Simulation summary

Compound & Space group & Case & Functional & Remark & Result & measured \\
\hline
Mo$_2$TaTi(110) surface & Cmcm & 10.3 Å thick film & HSE03 & - & computed band gap 0.00 eV & - \\
Sn$_2$SrAs$_2$(11-20) surface & R-3m & 6.3 Å thick film & r²SCAN & - & surface energy 0.54 J/m2 & - \\
SiSn(100) surface & Pnnm & d$_{slab}$ = 12.0 Å, hydrogen termination & GGA-PBEsol & - & ionization energy 4.73 eV & - \\
IrTiGe & P6$_3$/mmc & tantalum substitutional on titanium, on 1 of 12 sublattice sites & HSE06 & doubtful: it includes the strain energy of another functional's geometry & substitution energy 0.85 eV & - \\
Mn$_3$Y$_3$S$_8$ & R-3m & neutral vacant yttrium site, 28-atom simulation cell, with respect to the elemental phases & LDA & not the ground state; doubtful: it includes the strain energy of another functional's geometry & formation energy 7.82 eV & - \\
thorium disilicide(10-11) surface & P6/mmm & 10.7 Å thick film & HSE06 & - & computed band gap 0.00 eV & bulk ThSi2 (β, P6/mmm): band gap 0 eV (a metal, no gap) \\
HgCd$_4$Te$_5$(010) surface & Cm & 9.2 Å thick film & PET-OMat-S (machine-learned potential) & - & surface energy 0.17 J/m2 & - \\
Nb5Se4 & I4/m & Ni substituting for Nb (7-fold site), 1 in 15 & r2SCAN+rVV10 & doubtful: it includes the strain energy of another functional's geometry & substitution energy 1.00 eV & - \\